DFT results

PBEsol run on C4H7BrINSe2 [No. 9] finished: m_e* = 5.15 m0
PBEsol run on Rb2Sb2OSe3 [P1] finished: m_e* = 0.80 m0
r2SCAN+SOC run on lithium lutetium rhodium antimonide (LiLuRhSb) [No. 216], constrained to the LiScRhSb lattice finished: m_e* = 0.38 m0
r2SCAN run on K4Li2AlGaP4 [No. 23] finished: m_e* = 0.68 m0
r2SCAN run on Cu2Ga2SiGeSe8 [No. 5] finished: m_e* = 0.25 m0
HSE06 run on cesium titanium selenide (CsTiSe2) [No. 15], under biaxial strain of -3% in the (100) plane finished: m_e* = 1.74 m0
HSE06 run on MgGa2HfO6 [R3] finished: m_e* = 0.38 m0
r2SCAN run on cesium potassium gold carbide (CsK2Au3C6) [No. 12] finished: m_e* = 0.39 m0
PBEsol+D3(BJ) run on Al2PAs [No. 31], +2.4% axial strain in the [010] direction finished: m_e* = 0.32 m0
r2SCAN run on titanium platinum nickel silicide (Ti2PtNiSi2) [No. 160] (remark: doubtful: two programs disagree under PBEsol) finished: m_e* = 2.89 m0
LDA run on C6H3Cl3 [No. 15], 3 GPa finished: m_e* = 2.52 m0
PBEsol run on magnesium manganese molybdenum oxide (MgMnMo2O8) [No. 3], under biaxial strain of +1% in the (010) plane (remark: doubtful) finished: m_e* = 1.25 m0
PBEsol run on Pb2ZnS2Se [No. 36], under biaxial strain of -0.5% in the (001) plane finished: m_e* = 0.37 m0
MS0 run on C6N6Se3 [P21], at 2 GPa finished: m_e* = 1.85 m0
HSE06 run on intermetallic LiTaIrAl [No. 216] finished: m_e* = 0.34 m0
HSE06 run on magnesium chloride (MgCl2), two-dimensional (2D) nanosheet, biaxial strain ε_∥ = +1% finished: m_e* = 0.40 m0